[EAM (force field)] Ag5Au5Pt2 [Pmmm], 1 + 1 superlattice: K_0 = 152 GPa
[GGA-PBEsol] AuGaZr [P63/mmc]: K_0 = 140 GPa
[PET-OMat-S (machine-learned potential)] PbPt5 [Cmmm]: K_0 = 184 GPa
[MACE-MPA-0 (machine-learned potential)] CoCr3Nb2 [R-3m]: K_0 = 192 GPa
[SevenNet-l3i5 (machine-learned potential)] Co3Ir3Ti2 [R-3m], 1 + 1 superlattice: K_0 = 231 GPa
[PET-OMat-S (machine-learned potential)] MnO2Se2Sr2Zn [P3m1]: K_0 = 54 GPa
[PET-OMat-S+D3(BJ) (machine-learned potential)] AuCs2CuSeTe [C2/m], 2 + 2 superlattice: K_0 = 15 GPa
[PET-OMat-S (machine-learned potential)] Sc4SbAsS2 [R-3m], 1 + 1 superlattice: K_0 = 82 GPa
[GGA-PBEsol] wurtzite mercuric telluride: K_0 = 42 GPa [observed: HgTe (4-coordinated): bulk modulus 42.3 GPa]
[GGA-PBEsol] Cu3NiPd4 [P4/mmm]: K_0 = 190 GPa
[PET-MAD-S 1.6+D3(BJ) (machine-learned potential)] S2Se2SrY2 [P2/m], 1 + 1 superlattice: K_0 = 45 GPa
[PET-OMat-S (machine-learned potential)] CoPdPt6Si4 [Pm]: K_0 = 174 GPa
[GGA-PBEsol] Au2ScTi [P2/m], 2 + 2 superlattice: K_0 = 129 GPa
[SevenNet-0 (machine-learned potential)] GeN2SnTi6 [C2/m], 2 + 2 superlattice: K_0 = 145 GPa
[PET-OMat-S (machine-learned potential)] Al2CdY3 [P4/mmm]: K_0 = 61 GPa
[MACE-MPA-0 (machine-learned potential)] Cd2Ni2Pt2TiZr [P-4m2], 1 + 1 superlattice: K_0 = 150 GPa